DFT results

Calculations on HgZnS2 (Cm) (+1.6% biaxial strain in the (001) plane, other dimensions held) with DFT-PBEsol yield a mean electron effective mass of 0.05 m_e.
With DFT-PBE, we obtain for yttrium palladium borocarbide (I4/mmm, #139) a formation energy of -0.51 eV/atom.